Calculated properties

| Formula | Symmetry | Functional | Result |
|---|---|---|---|
| In6 O12 Pu1 | R-3 | r²SCAN+U | mean In Bader volume 12.0 Å^3; mean Pu Bader volume 13.8 Å^3; mean O Bader volume 13.1 Å^3 |
| Co2 La1 Zn1 | Pmma | DFT-r2SCAN | mean La Bader volume 22.9 Å^3; mean Co Bader volume 14.1 Å^3; mean Zn Bader volume 20.9 Å^3 |
| As2 Nb1 Ti1 | P-3m1 | DFT-r2SCAN | mean Ti Bader volume 10.5 Å^3; mean Nb Bader volume 14.7 Å^3; mean As Bader volume 22.9 Å^3 |
| Ni2Sn3 | P63/mmc | DFT-r2SCAN | mean Ni Bader volume 14.7 Å^3; mean Sn Bader volume 21.3 Å^3 |
| F1 O4 Te1 Y1 | C2/m | DFT-r2SCAN | mean Y Bader volume 12.0 Å^3; mean Te Bader volume 12.9 Å^3; mean O Bader volume 16.9 Å^3; mean F Bader volume 15.9 Å^3 |
| Ag1 Pd5 Pt6 | Immm | DFT-r2SCAN | mean Pd Bader volume 14.0 Å^3; mean Pt Bader volume 16.5 Å^3; mean Ag Bader volume 13.7 Å^3 |
| Br4 I2 Tc1 Tl2 | C2/m | r²SCAN+rVV10 | mean Tl Bader volume 30.9 Å^3; mean Tc Bader volume 14.4 Å^3; mean I Bader volume 40.3 Å^3; mean Br Bader volume 32.9 Å^3 |
| Ba2 Bi4 Ga1 | I4/mmm | r²SCAN+rVV10 | mean Ba Bader volume 28.7 Å^3; mean Ga Bader volume 26.4 Å^3; mean Bi Bader volume 41.0 Å^3 |
| SrLa8Ir4 | C2/m | DFT-r2SCAN | mean Sr Bader volume 46.6 Å^3; mean La Bader volume 33.6 Å^3; mean Ir Bader volume 37.8 Å^3 |
| Ba3Sn2MoO9 | C2/m | r²SCAN+U | mean Ba Bader volume 21.5 Å^3; mean Sn Bader volume 9.5 Å^3; mean Mo Bader volume 10.4 Å^3; mean O Bader volume 12.9 Å^3 |
| LiSbOS | Pca21 | r²SCAN+rVV10 | mean Li Bader volume 3.4 Å^3; mean Sb Bader volume 24.1 Å^3; mean O Bader volume 18.1 Å^3; mean S Bader volume 28.6 Å^3 |
| Al2 Ga1 Ti1 | I4/mmm | DFT-r2SCAN | mean Ti Bader volume 11.6 Å^3; mean Ga Bader volume 19.2 Å^3; mean Al Bader volume 15.8 Å^3 |